According to DFT (PBEsol), the band of the O-H stretch of OH bonded to Al and Si (mixed with the O-H stretch of weakly hydrogen-bonded OH bonded to Si; one mode per cell) at the reacting site after the step O-SiMe3* + Al2Me6 → O-Al2Me5* + SiMe4 (earlier: SiMe3(NMe2) binds at O-H and loses NMe2 as HNMe2) on hydroxylated α-cristobalite SiO2(101) (single silanols, 4.9 OH/nm²) (1.6 nm² cell) (remark: not checked against measurements; the product may have lower forms; rough, from few k-points) has an IR intensity per cell summed over both in-plane directions of 240 km/mol.